Within WC, HfZr2TiO8 (space group P2) (P2 order with 75% unlike pairs) (remark: doubtful: it includes the strain energy of another functional's geometry) is found to have an E_rel (reference: C222 ordering, 100% unlike pairs) of 0.546 meV/atom.
inverse spinel magnesium gallate (space group Imma) was studied in DFT (PBEsol), where its calculated Eg^dir equals 2.634 eV.